Computed values

Crystal, Space group, System, Theory, Remark, Result
cobaltite (cobalt arsenic sulfide), -, -, r²SCAN, signs depend on the cell's orientation, d15 -1.1 pC/N; d24 -0.3 pC/N; d31 -0.4 pC/N; d32 0.2 pC/N; d33 0.4 pC/N
VCaF4, I4_1md, -, r2SCAN+U, -, r.m.s. amplitude of thermal vibration of Ca along the c-axis at T = 298 K 0.085 Å; u_rms of Ca perpendicular to c at 298 K 0.106 Å; r.m.s. amplitude of thermal vibration of V along the c-axis at T = 298 K 0.077 Å; u_rms of V perpendicular to c at 298 K 0.089 Å; r.m.s. amplitude of thermal vibration of F along the c-axis at T = 298 K 0.101 Å; u_rms of F perpendicular to c at 298 K 0.133 Å
hexagonal Pd2Ge, P-62m, -, r²SCAN, -, mean linear expansion coefficient α at 1000 K 14.9 ppm/°C
MgInAlS4, I-4, at 600 K, r²SCAN, -, 3rd-order/2nd-order force ratio in percent for thermal displacements with classical statistics 27; % of heat-carrying phonon scattering from 4ph processes 16; percentage contribution of tunneling to thermal conductivity 4
TaIrGa, P-62m, -, PBEsol+SOC, -, transition temperature Tc calculated with μ* set to 0.10 1.4 K; transition temperature Tc calculated with μ* set to 0.16 0.32 K
CuAu-ordered AlGaAs2, -, -, HSE06+SOC, -, intrinsic thermopower at 900 K -454 μV K⁻¹
yttrium pentaphosphide, P2_1/m, -, r²SCAN, -, Fröhlich polaron constant α of conduction electrons 0.213; polaron binding energy for electrons 5.9 meV; electron polaron mass 0.51 m_0; dimensionless Fröhlich hole–phonon coupling constant 0.245; Eb (hole polaron) 6.7 meV; effective mass of the hole polaron 0.72 m_0
MgCaBaAsP, Cmc2_1, mobile electrons, r2SCAN+SOC, -, Seebeck coefficient at 300 K and a carrier concentration of 1e+18 cm⁻³ -401 μV K⁻¹; Seebeck coefficient at 300 K and a carrier concentration of 1e+19 cm⁻³ -211 μV K⁻¹; Seebeck coefficient at 300 K and a carrier concentration of 1e+20 cm⁻³ -69 μV K⁻¹; Seebeck coefficient at 300 K and a carrier concentration of 1e+21 cm⁻³ -34 μV K⁻¹